DFT results

According to HISS, L11 CuNi (remark: doubtful) has a net magnetic moment μ of 0.5 μ_B/atom.

At the DFT (PBEsol) level, rhombohedral ZnIrF6 (space group R-3) shows a net magnetic moment μ of 0.1 μ_B/atom.

At the AM05 level, CuAl2-type iron digermanide (P = 9 GPa) shows a net magnetic moment μ of 0.3 μ_B/atom.

At the DFT (PBEsol) level, tetragonal Ta5Fe (space group P4/mmm) (under biaxial strain of +1.2% in the (100) plane) shows a net magnetic moment μ of 0.1 μ_B/atom.